Simulation summary

anatase titania, Mn at the Ti position (MnTi), overall spin moment 4 μB when the defect charge is -1, 5 μB when it is -2 by r2SCAN (remark: one charge would lose its carrier to a band; such values missed their lab check) => energy released on relaxing charge state -1 from the equilibrium geometry of charge state -2 to its own 0.91 eV, electron–phonon coupling strength (Huang–Rhys factor) in charge state -1, from the geometry of charge state -2 17, effective phonon energy ħΩ in charge state -1, along the -1/-2 configuration coordinate 47 meV, effective phonon energy ħΩ in charge state -2, along the -1/-2 configuration coordinate 31 meV
gallium(III) nitride (GaN), Fe–Sn defect pair (FeGa–SnGa), charge 0, spin 2, about Cs symmetry, nucleus: Ga with 4 N at 1.91 to 1.96 Å, 3.13 Å from the atom with the most spin, mean of 2 alike by HSE06 (remark: the isotropic part lacks core polarization) => ⁶⁹Ga principal hyperfine coupling constant (smallest in magnitude) 9.14 MHz, gallium-69 hyperfine parameter along the principal axis of second-strongest coupling 10.1 MHz, largest-magnitude principal value of the ⁶⁹Ga hyperfine tensor 11.8 MHz
SiO2(101) (α-cristobalite, 4.9 single silanols/nm²), reaction Y-O-H* + InMe3 → Y-O-InMe2* + CH4 (next cycle's ligand exchange; following O-H* + YCp3 → O-Y(C5H5)2* + CpH and then O-Y(C5H5)2* + H2O → O-Y(C5H5)(OH)* + CpH and then O-Y(C5H5)(OH)* + H2O → O-Y(OH)2* + CpH; the grafted Y is bonded to three O and one OH of the surface), simulation cell of area 1.63 nm² by HSE06-D3(BJ)//r²SCAN+rVV10 with a ωB97M-V cluster correction (remark: r2SCAN+rVV10 missed its lab check on barriers; a surface group had already gained or lost an atom, unlike in the equation; the reference surface relaxed to a lower form; the starting fragment isn't quite the equation's) => barrier height ΔE‡ referenced to the adsorbed reactant state 1.46 eV, ΔE‡ relative to separated reactants 0.15 eV, E(TS) − E(adsorbed products) 1.27 eV
amorphous Ga-Zn-O with Ga:Zn = 2:1, O vacancy holding two H (charge +2) by r2SCAN (remark: not checked against measurements; a learned potential made the glass; with the core hole its sign may differ; some sites include a lasting rearrangement of the glass) => 1σ dispersion of the initial-state O 1s binding energy shift among 8 sites, averaged per site over O within 4 Å of the defect excluding hydroxyls, relative to the same atoms without the defect 0.10 eV
rutile germania, As–vacancy defect pair (AsGe–VO), charge 0, spin 1/2, about Cs symmetry, nucleus: O with 2 Ge at 1.83 to 1.92 Å and 1 As at 1.97 Å, 1.92 Å from the atom with the most spin by r²SCAN on HSE06 geometries (remark: this charge is never the stable one; in a test radical the isotropic part was over 25% off the all-electron value) => ¹⁷O isotropic hyperfine coupling constant -28.2 MHz, uniaxial hyperfine constant b of the oxygen-17 nucleus (A∥ = a + 2b) -14.7 MHz
the reaction Ru(tmm)(CO)3* → Ru(CO)3* + tmm* on Ru(10-15) precovered with 8.9 O per nm², 1.69 nm² cell, tmm: trimethylenemethane by optB88-vdW//rev-vdW-DF2 (remark: the same calculation in rev-vdW-DF2 missed its lab check on clean surfaces' barriers; the layer rearranges into a higher form than its reference, and a lower one may exist; an adsorbed state may be short-lived; the layer has a lower arrangement that the search missed; the search may have missed a lower arrangement of the layer) => reaction barrier measured from the adsorbed reactant 1.04 eV
the gas-phase protolysis MoBr4 + (CH3)3CNH2 → Mo((CH3)3CNH)Br3 + HBr by r²SCAN-D4//ωB97X-D3(BJ) (remark: the same calculation in ωB97M-V missed its lab check on activation energies) => H(TS) − H(separated reactants) at 298 K on the triplet (S = 1) surface 30.4 kJ mol⁻¹
cobalt (Co) [#194], (40-43) slab, vicinal, unreconstructed, terrace plane: (10-11), terrace termination: short d12, edge termination: lowest PBEsol energy, min. CN: 8 (Co) by PBEsol (remark: not checked against measurements) => workfunction 4.93 eV [lab value: Co (phase not stated): work function = 5 eV (typical literature value)]
YAG (yttrium aluminum garnet) [#230], Fe at the Al position (FeAl), 24d Wyckoff site with 4 oxygen neighbors, average site–O distance 1.77 Å by r2SCAN => m_loc(Fe), q = +3, PAW-sphere projection 1.39 μB, m_loc(Fe), q = +2, PAW-sphere projection 2.39 μB, m_loc(Fe), q = +1, PAW-sphere projection 3.22 μB, m_loc(Fe), q = 0, PAW-sphere projection 3.98 μB, m_loc(Fe), q = -1, PAW-sphere projection 3.52 μB, m_loc(Fe), q = -2, PAW-sphere projection 3.00 μB
SiCl3CH3(ads) on CoSi2(110) with Co/Si termination by rev-vdW-DF2 (remark: this method missed its lab check on binding energies) => harmonic Gibbs free energy of adsorption at 10 Pa and 200 °C 0.74 eV, harmonic Gibbs free energy of adsorption at 10 Pa and 300 °C 0.98 eV, harmonic Gibbs free energy of adsorption at 10 Pa and 400 °C 1.22 eV
aluminum nitride (AlN), B–Ga defect pair (BAl–GaAl), charge +1, C1 symmetry, local vibrational mode: the highest of 2 by r2SCAN => ¹¹B→¹⁰B isotope shift of the harmonic frequency for the defect's B atom 29.1 cm⁻¹, ν_harm(¹⁵N) − ν_harm(¹⁴N) for substitution of one N at a distance of 1.52 Å from the defect B -4.9 cm⁻¹
gas-phase ligand exchange between SiHCl3 and BBr3 to form SiBrCl3 and BHBr2 by transition-state theory with Eckart tunneling on PW6B95-D3(BJ)//ωB97X-D3(BJ) (remark: not checked against measurements) => log10 rate constant (cm3 molecule-1 s-1, 100 °C, high-P limit) -29.0, log10 rate constant (cm3 molecule-1 s-1, 200 °C, high-P limit) -26.0, log10 rate constant (cm3 molecule-1 s-1, 300 °C, high-P limit) -24.1, log10 rate constant (cm3 molecule-1 s-1, 400 °C, high-P limit) -22.7